We ran MACE-MPA-0 (machine-learned potential) on a neutral Si vacancy (site 2 of 3) in V2Si3C5 (P3m1) (40-atom cell, from the pure elements) and found that its ΔE$_f$ is 5.34 eV.